Formula  Space group  Method  Mean Bader charge (Sn) [e]  Mean Bader charge (Ge) [e]  Mean Bader charge (Br) [e]
Br6 Ge2 Sn1  P-3m1  r2SCAN+rVV10  1.15  1.00  -0.53